First-principles data

monoclinic IrSbP [P21/c], O replacing P by r2SCAN with HSE06 band edges (remark: further charges may be stable) → emission FWHM at 300 K for electron capture in charge state +1 0.27 eV
Ba19In9N9 [C2/m], (100) surface, ending in half a plane of Ba over BaIn3 by r2SCAN+rVV10 → surface formation energy 0.6 J/m²
monoclinic K3BAs2 [C2/c], K vacancy, site 4e at 0 0.15 0.25, in the growth that favours it most by r2SCAN+rVV10 with HSE06 band edges (remark: further charges may be stable) → E_form (EF at midgap) 0.93 eV
orthorhombic CuRb2Br3 (1 0 0) surface [Pnma], outermost layer Rb, subsurface Br and Br, from the bulk band edges by r2SCAN+rVV10 → electron affinity (EA) 1.3 eV
tetragonal Rh3VTi4 (0 0 1) surface [I4/mmm], outermost layer a half-occupied layer of Rh, subsurface 2 Ti by r²SCAN → surface formation energy 2.3 J/m²
orthorhombic scandium orthovanadate [Cmcm], Si replacing vanadium by r2SCAN with HSE06 band edges (remark: further charges may be stable) → ZPL energy for electron capture by the 0 charge state 3.24 eV, Franck–Condon relaxation energy on electron trapping by the 0 charge state 1.48 eV, mean phonon energy Eph for capture of an electron by the 0 charge state 61 meV, HR factor S, lower limit (e⁻ capture, charge state 0) 24.1, classical NMP barrier (e⁻ capture, initial charge state 0) 0.52 eV, PL peak position for radiative electron capture by the 0 charge state 1.76 eV
trigonal ScAgP2Se6 [P-31c], Br replacing Se, in the growth that favours it most by r2SCAN+rVV10 with HSE06 band edges → defect formation energy at the valence band maximum (q = +1) 0.41 eV, defect formation energy at the valence band maximum (q = 0) 1.35 eV, defect formation energy at the valence band maximum (q = -1) 2.33 eV
Ca4Ir0.75Pd0.25O6 [R-3c], random alloy by r²SCAN → ΔE_mix 0.4 meV atom⁻¹, ΔH_mix/[x(1 − x)] 0.023 eV per shared site, net spin magnetic moment per atom 0.07 μ_B/atom, density 5.08 g/cm³, relative volume deviation from Vegard's law 0.0 %
Y4RhPd3 [Pmm2], (011) surface, ending in Y over Pd and Rh by r²SCAN → work function φ 3.4 eV
alpha-aluminum(III) oxide [R-3c], complex of C replacing Al and Ti replacing Al by HSE (remark: C_Al–Ti_Al(-4) has rearranged away from the named sites; the host may rearrange around C_Al–Ti_Al(-4); the host may rearrange around C_Al(-3)) → complex binding energy (energy released on pairing) for (C_Al-Ti_Al) (q = -4) from C_Al (q = -3) + Ti_Al (q = -1) 1.25 eV
Ti0.25Hf0.75Si2 [Cmcm], statistically disordered mixed crystal by r²SCAN → mean nearest-neighbour Ti–Si distance 2.72 Å, mean nearest-neighbour Hf–Si distance 2.76 Å
Na6CoS4 [P63mc], (10-10) surface, ending in Na over 2 Na, from the bulk band edges by HSE → ionisation energy 4.1 eV